DFT (r2SCAN) gives AsSe in P63/mmc, no. 194 (at 4.5 GPa) (remark: doubtful) a density of states within about 0.2 eV of the Fermi level of 0.497 states/eV per atom.
hybrid DFT (HSE06) predicts that TaRuPt4 in F-43m, no. 216 (remark: doubtful) has a density of states within about 0.2 eV of the Fermi level of 0.400 states/eV per atom.
vdW-DF-cx gives In2Pb in Fm-3m (remark: doubtful) a density of states within about 0.2 eV of the Fermi level of 0.295 states/eV per atom.
vdW-DF3-opt2 gives Al4BN4P in R3m a density of states within about 0.2 eV of the Fermi level of 0.136 states/eV per atom.
PBEsol+SOC predicts that VSnSe2Te2 in P2/m (remark: not the ground state) has a density of states within about 0.2 eV of the Fermi level of 0.724 states/eV per atom, a largest spin moment on one atom of 1.051 μB and a largest orbital moment on one atom, in size of 0.037 μB.
hybrid DFT (HSE06) gives TaVGe in Imma, no. 74 (-2.4% uniaxial strain along [100], other dimensions held) a density of states within about 0.2 eV of the Fermi level of 0.404 states/eV per atom, an energy relative to the unstrained cell of 10.41 meV/atom and a uniaxial stress, positive in tension of -9.315 GPa.
WC gives LuNiGa5 in P4/mmm, no. 123 a density of states within about 0.2 eV of the Fermi level of 0.370 states/eV per atom.
DFT (PBEsol) predicts that ordered Ta0.75Nb0.25Ru in I4/mmm, no. 139 (+0.8% uniaxial strain along [110]) has a density of states within about 0.2 eV of the Fermi level of 0.821 states/eV per atom, an energy relative to the unstrained cell of 1.039 meV/atom and a uniaxial stress, positive in tension of 2.535 GPa.
DFT (PBEsol) gives RuPd3 in Pm-3m a density of states within about 0.2 eV of the Fermi level of 1.532 states/eV per atom, a shear modulus (Hill average) of 99.03 GPa, a Young's modulus (Hill average) of 260.9 GPa, an elastic constant C11 of 321.7 GPa, an elastic constant C12 of 195.9 GPa and an elastic constant C44 of 134.3 GPa.
DFT (r2SCAN) gives Hf4TiMo in Amm2, no. 38 (at 2 GPa) a density of states within about 0.2 eV of the Fermi level of 1.050 states/eV per atom.
DFT (r2SCAN) gives CaAuMg3 in I4mm, no. 107 a density of states within about 0.2 eV of the Fermi level of 0.539 states/eV per atom.
hybrid DFT (HSE06) gives TiSe in P-6m2, no. 187 (on the lattice of ZrSe) a density of states within about 0.2 eV of the Fermi level of 0.131 states/eV per atom.